First-principles data

With HISS, we obtain for GaZn4Au (P4/mmm, tetragonal) a theoretical E_g of 0.00 eV.
Calculations on the (100) surface of Tl2HgSiSe4 (I-42m) (11.9 Å film) with HSE06 yield a theoretical E_g of 1.57 eV.